Computed values

We ran LAK with a full core hole on r2SCAN geometries on an O atom (neighbours Ga at 1.89 Å (which has 5 O), Ga at 1.92 Å (4 O), In at 2.26 Å (6 O), In at 2.26 Å (5 O)) in amorphous In-Ga oxide (In:Ga = 1:1) (defect-free, quenched sample 4, 1 eV broadening, energy scale calibrated to ZnO's measured peak) (remark: not checked against measurements; a learned potential made the glass) and found that its peak cross-section of the O K-edge absorption (1st of 3 peaks) is 0.77 Mb, its peak cross-section of the O K-edge absorption (2nd of 3 peaks) is 0.98 Mb and its peak cross-section of the O K-edge absorption (3rd of 3 peaks) is 0.88 Mb.

When an O atom (neighbours Ga at 1.86 Å (which has 4 O), Ga at 1.86 Å (4 O), In at 2.17 Å (5 O)) in amorphous InGaZnO4 with a low mass density of 5.24 g cm⁻³ (defect-free, melt-quenched sample 3, broadened by 1 eV, energy scale aligned to the experimental peak of ZnO) is calculated with r2SCAN with a full core hole (remark: not checked against measurements; a learned potential made the glass), the peak cross-section of the O K-edge absorption (1st of 3 peaks) is 1.00 Mb, the peak cross-section of the O K-edge absorption (2nd of 3 peaks) is 0.95 Mb and the peak cross-section of the O K-edge absorption (3rd of 3 peaks) is 0.56 Mb.

We ran r2SCAN with half a core hole on an O atom (neighbours In at 2.11 Å (which has 5 O), In at 2.13 Å (6 O), In at 2.16 Å (6 O), In at 2.44 Å (5 O)) in amorphous In2O3 (defect-free, melt-quenched sample 4, broadened by 1 eV, energy scale aligned to the experimental peak of ZnO) (remark: not checked against measurements; a learned potential made the glass) and found that its peak cross-section of the O K-edge absorption (1st of 2 peaks) is 1.47 Mb and its peak cross-section of the O K-edge absorption (2nd of 2 peaks) is 0.90 Mb.

When an O atom (neighbours Ga at 1.88 Å (which has 4 O), Zn at 2.07 Å (4 O), In at 2.25 Å (6 O), In at 2.37 Å (5 O); 2.31 Å from the defect) at an O vacancy (charge +2; the missing O was bonded to 2 In and 1 Zn; nearest metals In at 2.1 Å, In at 2.4 Å, Zn at 2.7 Å, Ga at 3.1 Å and Zn at 3.4 Å) in amorphous In-Ga-Zn oxide (In:Ga:Zn = 2:1:2) (1 eV broadening, energy scale calibrated to ZnO's measured peak) is calculated with r2SCAN with a full core hole (remark: not checked against measurements; a learned potential made the glass), the peak cross-section of the O K-edge absorption (1st of 3 peaks) is 1.06 Mb, the peak cross-section of the O K-edge absorption (2nd of 3 peaks) is 1.05 Mb and the peak cross-section of the O K-edge absorption (3rd of 3 peaks) is 0.31 Mb.

We ran r2SCAN with half a core hole on an O atom (neighbours Ga at 1.79 Å (which has 4 O), Ga at 1.79 Å (4 O)) in amorphous Ga2O3 (defect-free, melt-quenched sample 2, broadened by 1 eV, energy scale aligned to the experimental peak of ZnO) (remark: not checked against measurements; a learned potential made the glass) and found that its peak cross-section of the O K-edge absorption (1st of 4 peaks) is 1.29 Mb, its peak cross-section of the O K-edge absorption (2nd of 4 peaks) is 0.82 Mb, its peak cross-section of the O K-edge absorption (3rd of 4 peaks) is 0.71 Mb and its peak cross-section of the O K-edge absorption (4th of 4 peaks) is 0.56 Mb.

We ran r2SCAN with half a core hole on an O atom (neighbours Ga at 2.05 Å (which has 5 O), Zn at 2.05 Å (4 O), In at 2.11 Å (5 O), In at 2.12 Å (5 O)) in a-InGaZnO (In:Ga:Zn = 3:1:1) (defect-free, melt-quenched sample 3, broadened by 1 eV, energy scale aligned to the experimental peak of ZnO) (remark: not checked against measurements; a learned potential made the glass) and found that its peak cross-section of the O K-edge absorption (1st of 3 peaks) is 0.93 Mb, its peak cross-section of the O K-edge absorption (2nd of 3 peaks) is 1.12 Mb and its peak cross-section of the O K-edge absorption (3rd of 3 peaks) is 0.39 Mb.

We ran LAK with a full core hole on r2SCAN geometries on an O atom (neighbours Zn at 1.94 Å (which has 4 O), Zn at 1.97 Å (4 O), Zn at 1.99 Å (4 O), In at 2.25 Å (6 O)) in a-InGaZnO (In:Ga:Zn = 1:1:2) (defect-free, melt-quenched sample 3, broadened by 1 eV, energy scale aligned to the experimental peak of ZnO) (remark: not checked against measurements; a learned potential made the glass) and found that its peak cross-section of the O K-edge absorption (1st of 3 peaks) is 0.92 Mb, its peak cross-section of the O K-edge absorption (2nd of 3 peaks) is 1.05 Mb and its peak cross-section of the O K-edge absorption (3rd of 3 peaks) is 0.46 Mb.

We ran LAK with a full core hole on r2SCAN geometries on an O atom (neighbours Zn at 2.02 Å (which has 4 O), In at 2.06 Å (6 O), Zn at 2.07 Å (4 O), In at 2.14 Å (5 O)) in a-InGaZnO (In:Ga:Zn = 4:2:3) (no defects, quench no. 3, restructured to lower energy, spectral broadening 1 eV, energy calibration based on the experimental peak position of ZnO) (remark: not checked against measurements; a learned potential made the glass) and found that its peak cross-section of the O K-edge absorption (1st of 4 peaks) is 0.61 Mb, its peak cross-section of the O K-edge absorption (2nd of 4 peaks) is 0.81 Mb, its peak cross-section of the O K-edge absorption (3rd of 4 peaks) is 0.78 Mb and its peak cross-section of the O K-edge absorption (4th of 4 peaks) is 0.40 Mb.

We ran LAK with a full core hole on r2SCAN geometries on the mean spectrum of 8 random O atoms in amorphous In-Ga-Zn oxide (In:Ga:Zn = 5:1:6) (defect-free, quenched sample 3, 1 eV broadening, energy scale calibrated to ZnO's measured peak) (remark: not checked against measurements; a learned potential made the glass) and found that its peak cross-section of the O K-edge absorption (the only peak) is 0.90 Mb.

When the mean spectrum of 32 random O atoms in a-InGaZnO (In:Ga:Zn = 2:1:1) (no defects, spectrum broadened by 1 eV and calibrated in energy to the experimental ZnO peak) is calculated with r2SCAN with a full core hole (remark: not checked against measurements; a learned potential made the glass), the peak cross-section of the O K-edge absorption (1st of 2 peaks) is 0.87 Mb and the peak cross-section of the O K-edge absorption (2nd of 2 peaks) is 0.74 Mb.

We ran r2SCAN with half a core hole on an O atom (neighbours Zn at 2.01 Å (which has 4 O), In at 2.17 Å (6 O), Zn at 2.34 Å (5 O), In at 2.43 Å (6 O), In at 2.48 Å (6 O)) in a-InGaZnO (In:Ga:Zn = 5:1:3) (no defects, quench no. 2, restructured to lower energy, spectral broadening 1 eV, energy calibration based on the experimental peak position of ZnO) (remark: not checked against measurements; a learned potential made the glass) and found that its peak cross-section of the O K-edge absorption (1st of 3 peaks) is 1.12 Mb, its peak cross-section of the O K-edge absorption (2nd of 3 peaks) is 1.15 Mb and its peak cross-section of the O K-edge absorption (3rd of 3 peaks) is 0.43 Mb.

When an O atom (neighbours Zn at 1.89 Å (which has 4 O), Ga at 1.90 Å (5 O), In at 2.26 Å (6 O), In at 2.29 Å (6 O)) in a-InGaZnO (In:Ga:Zn = 1:2:1) (no defects, quench no. 2, restructured to lower energy, spectral broadening 1 eV, energy calibration based on the experimental peak position of ZnO) is calculated with r2SCAN with a full core hole (remark: not checked against measurements; a learned potential made the glass), the peak cross-section of the O K-edge absorption (1st of 4 peaks) is 1.00 Mb, the peak cross-section of the O K-edge absorption (2nd of 4 peaks) is 0.70 Mb, the peak cross-section of the O K-edge absorption (3rd of 4 peaks) is 0.64 Mb and the peak cross-section of the O K-edge absorption (4th of 4 peaks) is 0.48 Mb.

When an O atom (of a hydroxyl; neighbours Zn at 2.04 Å (which has 4 O), In at 2.21 Å (6 O), In at 2.25 Å (6 O); H at 1.008 Å; 1.01 Å from the defect) at interstitial H (charge +1; as a hydroxyl; nearest metals In at 2.3 Å, Zn at 2.5 Å, In at 2.6 Å, In at 2.6 Å and In at 2.9 Å) in amorphous ternary oxide containing indium and zinc in a mole ratio of 1 to 1 (1 eV broadening applied, energy calibrant: measured ZnO peak) is calculated with LAK with a full core hole on r2SCAN geometries (remark: not checked against measurements; a learned potential made the glass), the peak cross-section of the O K-edge absorption (1st of 2 peaks) is 1.27 Mb and the peak cross-section of the O K-edge absorption (2nd of 2 peaks) is 1.29 Mb.

When an O atom (neighbours In at 2.04 Å (which has 6 O), In at 2.10 Å (6 O), In at 2.11 Å (6 O)) in amorphous ternary oxide containing indium and gallium in a mole ratio of 3 to 1 (defect-free, melt-quenched sample 3, broadened by 1 eV, energy scale aligned to the experimental peak of ZnO) is calculated with LAK with a full core hole on r2SCAN geometries (remark: not checked against measurements; a learned potential made the glass), the peak cross-section of the O K-edge absorption (1st of 2 peaks) is 0.78 Mb and the peak cross-section of the O K-edge absorption (2nd of 2 peaks) is 0.65 Mb.

We ran r2SCAN with half a core hole on an O atom (of a hydroxyl; neighbours In at 2.32 Å (which has 6 O), In at 2.34 Å (6 O), In at 2.36 Å (6 O); H at 0.972 Å; 0.97 Å from the defect) at interstitial H (charge +1; as a hydroxyl; nearest metals In at 2.6 Å, In at 2.6 Å, In at 2.7 Å, In at 3.1 Å and In at 3.3 Å) in a-InGaZnO (In:Ga:Zn = 3:1:2) (1 eV broadening applied, energy calibrant: measured ZnO peak) (remark: not checked against measurements; a learned potential made the glass) and found that its peak cross-section of the O K-edge absorption (1st of 3 peaks) is 1.12 Mb, its peak cross-section of the O K-edge absorption (2nd of 3 peaks) is 0.96 Mb and its peak cross-section of the O K-edge absorption (3rd of 3 peaks) is 1.05 Mb.

When an O atom (neighbours Zn at 1.99 Å (which has 5 O), In at 2.00 Å (5 O), In at 2.05 Å (5 O)) in a-InGaZnO (In:Ga:Zn = 10:1:1) (defect-free, melt-quenched sample 2, broadened by 1 eV, energy scale aligned to the experimental peak of ZnO) is calculated with LAK with a full core hole on r2SCAN geometries (remark: not checked against measurements; a learned potential made the glass), the peak cross-section of the O K-edge absorption (1st of 5 peaks) is 0.69 Mb, the peak cross-section of the O K-edge absorption (2nd of 5 peaks) is 0.68 Mb, the peak cross-section of the O K-edge absorption (3rd of 5 peaks) is 0.62 Mb, the peak cross-section of the O K-edge absorption (4th of 5 peaks) is 0.66 Mb and the peak cross-section of the O K-edge absorption (5th of 5 peaks) is 0.57 Mb.

When an O atom (neighbours Zn at 1.94 Å (which has 4 O), Zn at 1.94 Å (4 O), Zn at 1.94 Å (4 O), Zn at 2.27 Å (5 O)) in a-InGaZnO (In:Ga:Zn = 1:1:4) (defect-free, melt-quenched sample 3, broadened by 1 eV, energy scale aligned to the experimental peak of ZnO) is calculated with r2SCAN with half a core hole (remark: not checked against measurements; a learned potential made the glass), the peak cross-section of the O K-edge absorption (1st of 3 peaks) is 0.77 Mb, the peak cross-section of the O K-edge absorption (2nd of 3 peaks) is 1.10 Mb and the peak cross-section of the O K-edge absorption (3rd of 3 peaks) is 0.73 Mb.